Computed values

At the r2SCAN+D4 level, ordered In$_{0.5}$Ga$_{0.5}$N [P$\bar{4}$m2, no. 115] (+1% (001) biaxial strain) shows an elastic strain energy of 1.586 meV/atom and a mean in-plane stress σ$_{∥}$ (positive = tensile) of 1.893 GPa.
At the PBEsol level, ordered In$_{0.25}$Ga$_{0.5}$Al$_{0.25}$P [P$\bar{4}$m2, no. 115] (+3% axial strain in the [001] direction) shows an elastic strain energy of 5.006 meV/atom and a uniaxial stress (tension positive) of 2.614 GPa.
According to PBEsol, ordered Ga$_{0.75}$Al$_{0.25}$As [Cm, no. 8] (+0.5% (001) biaxial strain) has an elastic strain energy of 0.461 meV/atom and a mean in-plane stress σ$_{∥}$ (positive = tensile) of 0.648 GPa.
At the PET-OMat-S (machine-learned potential) level, the hafnium zirconium titanium nitride HfZrTiN$_{3}$ [P3m1, no. 156] (+0.5% (0001) biaxial strain) shows an elastic strain energy of 0.725 meV/atom and a mean in-plane stress σ$_{∥}$ (positive = tensile) of 2.075 GPa.
According to PBE, InGaAl2N4 [Cm] (+1.6% biaxial strain in the (001) plane, other dimensions held) has an elastic strain energy of 6.717 meV/atom and a mean in-plane stress σ$_{∥}$ (positive = tensile) of 5.829 GPa.
According to PET-OMat-S+D3(BJ) (machine-learned potential), ordered GaTe$_{0.25}$Se$_{0.75}$ [P3m1, no. 156] (+1.6% (0001) biaxial strain) has an elastic strain energy of 3.952 meV/atom and a mean in-plane stress σ$_{∥}$ (positive = tensile) of 1.505 GPa.
According to SevenNet-l3i5 (machine-learned potential), ordered Zn$_{2}$Ge$_{0.5}$Si$_{0.5}$O$_{4}$ [I$\bar{4}$, no. 82] (+2.4% shear deformation between [001] and [100]) has an elastic strain energy of 1.323 meV/atom and a τ$_{shear}$ of 1.448 GPa.
According to PBEsol, In2AlSbAs2 [P3m1] (-0.8% biaxial strain in the (0001) plane) has an elastic strain energy of 1.290 meV/atom and a mean in-plane stress σ$_{∥}$ (positive = tensile) of -0.903 GPa.
According to GFN1-xTB (tight binding), anatase TiO2 [I41/amd] (+2.4% biaxial strain in the (001) plane) has an elastic strain energy of 7.501 meV/atom and a mean in-plane stress σ$_{∥}$ (positive = tensile) of 4.844 GPa.
At the PBE level, wurtzite CuCl (-3% axial strain in the [11$\bar{2}$0] direction) shows an elastic strain energy of 1.732 meV/atom and a uniaxial stress (tension positive) of -0.841 GPa.
According to PET-OMAD-S (machine-learned potential), Zr$_{2}$PtNi intermetallic [Amm2, no. 38] (-1.5% (001) biaxial strain) has an elastic strain energy of 5.476 meV/atom and a mean in-plane stress σ$_{∥}$ (positive = tensile) of -3.424 GPa.
At the MACE-MPA-0 (machine-learned potential) level, a sheet of ScFeCl6 (-1% biaxial strain in its plane) shows an elastic strain energy of 0.735 meV/atom and a mean normal membrane stress (tension positive) of -0.264 N/m.
At the CHGNet 0.3.0 (machine-learned potential) level, the cerium telluride CeTe [Fm$\bar{3}$m, no. 225] (-0.75% (001) biaxial strain) shows an elastic strain energy of 1.341 meV/atom and a mean in-plane stress σ$_{∥}$ (positive = tensile) of -0.968 GPa.
At the LDA level, ordered Sn$_{0.25}$Ge$_{0.25}$Si$_{0.5}$O$_{2}$ [C2, no. 5] (-1.5% (001) biaxial strain) (remark: doubtful: it includes the strain energy of another functional's geometry) shows an elastic strain energy of -5.127 meV/atom.
According to CHGNet 0.3.0 (machine-learned potential), LiV2O4 [Fd-3m] (-3% uniaxial strain along [001]) has an elastic strain energy of -0.128 meV/atom and a uniaxial stress (tension positive) of -0.539 GPa.
At the revPBE level, ordered GeS$_{0.5}$Se$_{1.5}$ [C2, no. 5] (+1% (100) biaxial strain) shows an elastic strain energy of -0.022 meV/atom and a mean in-plane stress σ$_{∥}$ (positive = tensile) of 0.147 GPa.
At the PBE level, Cu2InAlSe4 [I-4] (+3% uniaxial strain along [100], other dimensions held) (remark: doubtful: it includes the strain energy of another functional's geometry) shows an elastic strain energy of -8.457 meV/atom.
At the MACE-MPA-0+D3(BJ) (machine-learned potential) level, Ta3NbO10 [Pm] (+4.5% shear strain between [100] and [001]) shows an elastic strain energy of 5.692 meV/atom and a τ$_{shear}$ of 2.553 GPa.
According to rigid-ion Morse (force field), cubic BaTiO3 [Pm-3m] (+2% uniaxial strain along [001], other dimensions held) has an elastic strain energy of 3.409 meV/atom and a uniaxial stress (tension positive) of 4.124 GPa.
At the LDA level, B1 NaI (biaxially strained by +2.4% in the (110) plane, cell otherwise fixed) shows an elastic strain energy of 5.449 meV/atom and a mean in-plane stress σ$_{∥}$ (positive = tensile) of 1.118 GPa.
At the PET-OMat-S (machine-learned potential) level, NiAs-type SnPt [P6$_{3}$/mmc, no. 194] (-1% axial strain in the [11$\bar{2}$0] direction) shows an elastic strain energy of 0.534 meV/atom and a uniaxial stress (tension positive) of -0.751 GPa.
According to PBE, ReO3-type WO$_{3}$ (-0.75% (110) biaxial strain) has an elastic strain energy of 2.147 meV/atom and a mean in-plane stress σ$_{∥}$ (positive = tensile) of -3.328 GPa.
At the PET-MAD-S 1.6 (machine-learned potential) level, tetragonal MoGe$_{2}$ (-1% (001) biaxial strain) shows an elastic strain energy of 3.569 meV/atom and a mean in-plane stress σ$_{∥}$ (positive = tensile) of -3.833 GPa.
According to MACE-MPA-0 (machine-learned potential), ordered Ge$_{0.25}$Si$_{0.75}$ [C2, no. 5] (-4.5% (001) biaxial strain) has an elastic strain energy of 33.35 meV/atom and a mean in-plane stress σ$_{∥}$ (positive = tensile) of -5.370 GPa.